hexagonal WZrS₄ (space group P-6m2, No. 187)
functional: SCAN
remark: doubtful: it includes the strain energy of another functional's geometry
ΔH_f: -1.10 eV atom⁻¹

Mg3SeTe2 (space group P3m1)
functional: PET-OMAD-S (machine-learned potential)
ΔH_f: -0.94 eV atom⁻¹

hexagonal TaCu (space group P6₃/mmc, No. 194)
functional: revPBE
ΔH_f: 0.61 eV atom⁻¹

trigonal WVSTe₃ (space group P3m1, No. 156)
functional: rVV10
ΔH_f: -0.27 eV atom⁻¹